First-principles data

Formula & Symmetry & Method & Remark & Result & observed \\
\hline
calcium aluminum oxide (Ca$_{12}$Al$_{14}$O$_{33}$) & I$\bar{4}$ & r²SCAN & the highest polar mode's & zone-center transverse-optic mode frequency ω$_{TO}$ 933 1/cm & - \\
PdCoO$_2$ delafossite & - & HSEsol & - & elastic stiffness coefficient c$_{33}$ 701 GPa; elastic stiffness coefficient c$_{44}$ 69.9 GPa; elastic stiffness coefficient c$_{66}$ 119 GPa & - \\
LuN & Fm-3m & BLYP & - & a-axis lattice constant 4.815 Å & a = 4.766 Å (rock-salt) \\
NaCl-type LaTe & - & r2SCAN+D3 & - & elastic stiffness coefficient c$_{33}$ 155 GPa; elastic stiffness coefficient c$_{44}$ 9.3 GPa; elastic stiffness coefficient c$_{66}$ 9.3 GPa & - \\